| formula | space group | system | theory | remark | result |
|---|---|---|---|---|---|
| monoclinic HfO2 | P2_1/c | Mg–S complex (Mg(Hf)–S(O)), charge +1, spin 1/2, on the O site with 3 Hf at a mean 2.08 Å, about C1 symmetry, nucleus: O with 4 Hf at 2.12 to 2.37 Å, 3.14 Å from the atom with the most spin | r2SCAN on HSE06 geometries | this charge is never the stable one; in a test radical the isotropic part was over 25% off the all-electron value | isotropic ¹⁷O hyperfine coupling a -7.47 MHz; axial ¹⁷O hyperfine coupling b (A∥ = a + 2b) -4.37 MHz |
| α-Al2O3 | R-3c | Be on Al's site, charge 0, spin 1/2, about C1 symmetry, nucleus: O with 3 Al at 1.87 to 2.00 Å, with the most spin | r2SCAN on HSE06 geometries | in a test radical the isotropic part was over 25% off the all-electron value | isotropic ¹⁷O hyperfine coupling a -88.5 MHz; axial ¹⁷O hyperfine coupling b (A∥ = a + 2b) -106 MHz |
| monoclinic ZrO2 | P2_1/c | Mg–N complex (Mg(Zr)–N(O)), charge 0, spin 1/2, on the O site with 3 Zr at a mean 2.09 Å, about C1 symmetry, nucleus: O with 1 N at 1.37 Å, 1 Mg at 2.16 Å and 1 Zr at 2.22 Å, 1.37 Å from the atom with the most spin | DFT-HSE06 | - | isotropic ¹⁷O hyperfine coupling a -18.8 MHz; axial ¹⁷O hyperfine coupling b (A∥ = a + 2b) -33.6 MHz; quadrupole coupling eQVzz/h of ¹⁷O -12.2 MHz; field-gradient asymmetry η 0.80; net spin on the atom (in its Voronoi cell) 0.184 electrons; net s spin on the atom (in its PAW sphere) 0.003 electrons |